Computed values

monoclinic NiCu₅ [C2/m] by r2SCAN+rVV10 -> density of states within about 0.4 eV of the Fermi energy 0.425 states/eV per atom
tetragonal AuAl [P4/nmm] by DFT-r2SCAN -> density of states within about 0.4 eV of the Fermi energy 0.264 states/eV per atom